Simulation summary

| Crystal | Space group | Functional | Remark | Maximum zone-center phonon frequency (no LO-TO splitting) [cm⁻¹] |
|---|---|---|---|---|
| ordered In₀.₅Ga₀.₅S | No. 187 | PBE+D3(BJ) | without LO-TO splitting | 330 |